First-principles data

compound	symmetry	case	method	remark	result	lab value
SrIr₂O₆	P-31m, no. 162	+2.25% uniaxial strain parallel to [0001]	r2SCAN	-	net moment 0.24 μB/atom	-
cubic perovskite SrFeO3	Pm-3m	+2% biaxial strain in the (111) plane, other dimensions held	PBEsol	-	density of states within about 0.2 eV of the Fermi level 0.229 states/eV per atom; spin polarisation near the Fermi level -27.47 %; largest spin moment on one atom 2.817 μB; energy relative to the unstrained cell 10.61 meV/atom; mean in-plane stress, positive in tension 7.821 GPa	unstrained SrFeO3 (cubic perovskite, Pm-3m): ordered moment = 2.7 μB (for Fe, spiral order, near-stoichiometric oxygen)
Hf4Al3	P6/mmm	-	PET-OMat-S (machine-learned potential)	-	volume 19.2 Å³/atom	-
CoPt₆In	P4/mmm, no. 123	-	PBEsol	not the ground state	density of states within about 0.2 eV of the Fermi level 1.159 states/eV per atom; spin polarisation near the Fermi level -24.72 %; largest spin moment on one atom 2.069 μB; magnetocrystalline anisotropy (positive for an easy axis) 0.031 meV/atom; magnetocrystalline anisotropy per volume (positive for an easy axis) 0.327 MJ/m³; orbital moment of the most magnetic element 0.021 μB	-